First-principles data

When a neutral Nb vacancy in BaSrNb$_2$O$_6$ (No. 123) (30 atoms per supercell, pure elements as reference) is calculated with DFT-PBE, the defect formation enthalpy ΔH$_f$ is 2.3 eV.

We ran PBE+D3(BJ) on a neutral Si-on-C antisite (site 3 of 3) in SnSi$_4$C$_5$ (No. 119) (50 atoms per supercell, pure elements as reference) (remark: doubtful: it includes the strain energy of another functional's geometry) and found that its defect formation enthalpy ΔH$_f$ is 2.9 eV.

We ran DFT-r2SCAN on a neutral In-on-Sc antisite (site 3 of 3) in ScInN2 (Pmm2) (24-atom cell, from the pure elements) and found that its defect formation enthalpy ΔH$_f$ is 4.3 eV.

We ran DFT-r2SCAN on a neutral Ba vacancy in BaAgAs (No. 194) (24 atoms per supercell, pure elements as reference) and found that its defect formation enthalpy ΔH$_f$ is 4.4 eV.

When a neutral H interstitial in bixbyite In2O3 (Ia-3) (40-atom cell, O-rich) is calculated with DFT-PBE (remark: doubtful), the defect formation enthalpy ΔH$_f$ is 0.2 eV.

We ran SevenNet-l3i5 (machine-learned potential) on a neutral Ge vacancy (site 2 of 2) in Si$_3$CGe$_2$ (No. 156) (24 atoms per supercell, pure elements as reference) and found that its defect formation enthalpy ΔH$_f$ is 0.9 eV.

We ran DFT-PBE on a neutral H interstitial in 1T-PtSe2 (P-3m1) (under +1.5% of biaxial strain in the (0001) plane, 27-atom cell, Pt-rich) (remark: doubtful: it includes the strain energy of another functional's geometry) and found that its defect formation enthalpy ΔH$_f$ is 0.9 eV.

When a neutral Cu self-interstitial in copper (27 atoms per supercell, pure elements as reference) is calculated with MEAM (force field), the defect formation enthalpy ΔH$_f$ is 4.6 eV.

When a neutral Hf self-interstitial in HfSn$_3$O$_8$ (No. 21) (36 atoms per supercell, pure elements as reference) is calculated with r2SCAN+rVV10 (remark: doubtful: it includes the strain energy of another functional's geometry), the defect formation enthalpy ΔH$_f$ is 0.7 eV.

We ran PET-MAD-S 1.6 (machine-learned potential) on a neutral S vacancy (site 1 of 3) in Ta$_2$PdS$_6$ (No. 12) (27 atoms per supercell, pure elements as reference) (remark: doubtful: it includes the strain energy of another functional's geometry) and found that its defect formation enthalpy ΔH$_f$ is 1.6 eV.

We ran DFT-PBEsol on a neutral C vacancy (next to 6 Ti) in TiNbAlC (No. 164) (32 atoms per supercell, pure elements as reference) and found that its defect formation enthalpy ΔH$_f$ is 3.1 eV.

We ran MACE-MPA-0 (machine-learned potential) on a neutral Y self-interstitial in YScTa$_2$O$_8$ (No. 3) (24 atoms per supercell, pure elements as reference) and found that its defect formation enthalpy ΔH$_f$ is 2.9 eV.

When a neutral Sn vacancy (site 2 of 3) in Sn$_3$Ge$_6$Si (No. 8) (30 atoms per supercell, pure elements as reference) is calculated with DFT-PBE, the defect formation enthalpy ΔH$_f$ is 1.8 eV.

We ran DFT-PBEsol on a neutral Ni-on-Ge antisite in PdNiGe (P4/nmm) (24-atom cell, from the pure elements) and found that its defect formation enthalpy ΔH$_f$ is 2.3 eV.

We ran DFT (LDA) on a neutral As-on-P antisite in Ga$_3$PAsSb (No. 156) (24 atoms per supercell, pure elements as reference) and found that its defect formation enthalpy ΔH$_f$ is 0.0 eV.

When a neutral Al-on-In antisite in InGa2AlO6 (R3) (40-atom cell, from the pure elements) is calculated with MACE-MPA-0 (machine-learned potential), the defect formation enthalpy ΔH$_f$ is -3.2 eV.